Simulation summary

crystal & symmetry & system & functional & remark & P_min (q = +2, E_F at VBM), lowest principal value of the elastic dipole tensor P_ij (P > 0 for expansion) [eV] & P_2 (principal elastic dipole components ordered P_1 ≤ P_2 ≤ P_3, positive = expansive), q = +2, E_F = E_VBM [eV] & maximum principal elastic dipole, charge +2, E_F − E_VBM = 0 (positive for expansion) [eV] \\
\hline
4H-SiC & P6₃mc & Mn interstitial defect, minimum-energy geometry along the jump path & DFT-r2SCAN & the supercell may bias an open shell's anisotropy; not checked against measurements & 11.9 & 20.7 & 20.7 \\